| crystal | symmetry | case | method | remark | result |
|---|---|---|---|---|---|
| rhombohedral Ga₇P₄Sb₃ | R3, no. 146 | - | PET-OMAD-S (machine-learned potential) | - | atomic volume 23 Å³ per atom |
| Sc2O3 | R-3c | neutral O vacancy, 40-atom cell, O-rich | DFT-PBEsol | - | ΔEf 6.7 eV |
| TiNbCN | P4/mmm | (110) surface, 6.5 Å film | PET-OMat-S (machine-learned potential) | - | surface energy σ 1.1 J/m^2 |
| HfZrN2 | I41/amd | neutral Zr-on-Hf antisite, 32-atom cell | DFT-PBE | - | density of states within about 0.4 eV of the Fermi energy 0.305 states/eV per atom |
| Ge3Si11 | R3m | neutral Si vacancy (site 5 of 11), 42-atom cell, Si-rich | MACE-MPA-0 (machine-learned potential) | - | ΔEf 2.5 eV |
| monoclinic YSc₄Al₂N₇ | Cm, no. 8 | - | DFT-PBE | - | directional harmonic mean hole mass ⟨1/mh*⟩⁻¹ 0.447 m₀ |
| indium(III) arsenide | - | film, in (110) orientation,, ~11 Å thick | DFT-HSE06 | - | VBM depth below vacuum 5.2 eV |
| trigonal InGaAlAs₃ (112̄0) surface | P3m1, no. 156 | slab thickness = 10.3 Å | r2SCAN+rVV10 | - | calculated electronic band gap 1.1 eV |
| 3R-molybdenum(IV) sulfide | - | nanosheet, number of layers: 2 | SCAN | - | calculated smallest valence-to-conduction band gap at the same k-point 1.779 eV |
| orthorhombic TiGeSi | Fdd2, no. 43 | - | rev-vdW-DF2 | doubtful: it includes the strain energy of another functional's geometry | ΔHf -0.4 eV per atom |
| orthorhombic Ga₅Al₂Sb₇ | Imm2, no. 44 | neutral V(Sb) defect (site 4 of 4), 28-site supercell | DFT-PBEsol | - | average outward relaxation of the first-neighbor shell around the defect -0.417 Å; largest atomic shift in the host crystal 1.244 Å |
| hexagonal BaSrMn₂O₆ | P6₃/mmc, no. 194 | neutral V(Ba) defect, 40-atom supercell, referenced to the pure elements | DFT-PBEsol | not the ground state | ΔEf 7.8 eV |
| In3Al3P3Sb2As | Pmm2 | - | DFT-PBE | - | mean nearest-neighbour (NN) distance of antimony for a coordination number of 4 2.750 Å |
| copper tungsten sulfide | - | As(S) defect in a sheet, As doping level: 12.5% | DFT-r2SCAN | - | M_tot per cell 1 μ_B; largest local magnetic moment (spin contribution) 0.238 μ_B |
| D022 Pd₃In (100) surface | - | slab thickness = 6.1 Å | DFT-PBEsol | - | workfunction 4.8 eV |
| Mn2AlSb | P21 | (001) surface, 14.8 Å film | DFT-r2SCAN | doubtful: it includes the strain energy of another functional's geometry | surface energy σ 0.6 J/m^2 |